amorphous InGaZnO₄ surface with 6.9 OH groups per nm², band of the In-O stretch of OH bonded to Al and In (mixed with the skeletal bend at Al bonded to two C and two O; one mode per cell) at the reacting site after the step O-H* + AlMe3 → O-AlMe2* + CH4, 1.2 nm² cell
functional: PBEsol
remark: not checked against measurements; one small patch, and a learned potential made the glass; the product may have lower forms
infrared intensity (per cell, field normal to the surface): 0.6 km/mol

otherwise H-covered Si(110), band of the Si-H stretch of SiH bonded to three Si (2 modes per cell) beside the reacting site before the step SiH3Cl(g) → SiH3* + Cl* (at two bonded surface atoms (bare Si and bare Si)), 1.3 nm² cell
functional: r²SCAN+rVV10
remark: not checked against measurements
infrared intensity (per cell, field normal to the surface): 18 km/mol

amorphous SiO₂ surface with 4.1 OH groups per nm², band of the O-H stretch of hydrogen-bonded OH bonded to Si (one mode per cell) at the reacting site after the step O-H* + O-MoOCl3* → (O)2MoOCl2* + HCl (earlier: MoOCl4 binds at O-H and loses Cl as HCl), 1.5 nm² cell
functional: PBEsol
remark: not checked against measurements; one small patch, and a learned potential made the glass; another conformer than in r2SCAN+rVV10; the product may have lower forms; rough, from few k-points
infrared intensity (per cell, summed over both in-plane directions): 2800 km/mol

β-Si₃N₄(0001) with 6.0 NH₂/nm² and 6.0 NH/nm², band of the C-H stretch of CH bonded to two C and Ru (the higher in wavenumber of 2 such; 2 modes per cell) at the reacting site after the step Ru(chd)(CO)3 → Ru(chd)(CO)2* + CO (chd = 1,3-cyclohexadiene), 1.5 nm² cell
functional: r²SCAN+rVV10
remark: not checked against measurements; the product may have lower forms
infrared intensity (per cell, field normal to the surface): 18 km/mol

amorphous HfO2 with 6.7 OH per nm², band of the O-H stretch of hydrogen-bonded OH bonded to two Hf (the higher in wavenumber of 2 such; one mode per cell) at the reacting site after the step O-H* + O-HfCl3* → (O)2HfCl2* + HCl (earlier: HfCl4 binds at O-H and loses Cl as HCl), 1.2 nm² cell
functional: rev-vdW-DF2
remark: not checked against measurements; one small patch, and a learned potential made the glass; the product may have lower forms
infrared intensity (per cell, field normal to the surface): 29 km/mol